Calculated properties

* Sc₅Se₅S₃ (20-1) surface [P2₁]: r2SCAN+rVV10 surface energy σ 0.55 J/m²
* Pd7Te3 [C2/m], (11-2) surface: the study of adsorption in BEEF-vdW (on RPBE's structures) standard deviation of the hydrogen adsorption energy over the BEEF-vdW ensemble 0.12 eV, standard deviation of the oxygen adsorption energy over the BEEF-vdW ensemble 0.27 eV, σ_BEEF-vdW(ΔE_ads(H) − ΔE_ads(O)) 0.21 eV
* PbCu₂SiS₄ [Pmn2₁]: HSE ΔH_f -0.57 eV atom⁻¹
* Heusler Co₂FeGe: r²SCAN shear modulus 103 GPa, Young's modulus 265 GPa